Simulation summary

compound	space group	system	observed	method	remark	enthalpy of formation [eV per atom]
gadolinium indium iodide (GdInI6)	C2, monoclinic	-	-	r2SCAN+rVV10	-	-1.1
AgSbS3	R-3, rhombohedral	-	-	r2SCAN+rVV10	-	-0.2
Ba8Rh2Au3 intermetallic	C2/m, monoclinic	-	-	r²SCAN	-	-0.5
MgZrN2	I41/amd	-	-	r²SCAN	-	-1.6
Mo0.943W0.057Se2	R3m, rhombohedral	chemically disordered alloy	-	r2SCAN+rVV10	-	-0.7
(Lu0.65Bi0.35)2Sn2O7	Fd-3m, cubic	chemically disordered alloy	-	r²SCAN	-	-2.4
LaFe intermetallic	R-3m, rhombohedral	-	-	r2SCAN+rVV10	-	0.2
Hg(PF6)Br	P1, triclinic	-	-	r2SCAN+rVV10	-	-2.3
aluminum tantalum oxide (AlTaO4)	C2/m, monoclinic	-	-	r²SCAN	-	-3.2
stannite Cu2CdSnSe4	I-42m, tetragonal	-	-	r²SCAN	-	-0.5
mikasaite (Fe2(SO4)3)	-	-	formation enthalpy -2583 kJ/mol, or -1.5748 eV/atom (298.15 K)	r2SCAN+U	-	-1.6
V2O4.625Te0.375	Pmmn, orthorhombic	chemically disordered alloy	-	r2SCAN+rVV10	The cell didn't keep the structure that is given, since its atoms moved up to 1.3 Å from their sites, so its values are those of a distorted form	-2.3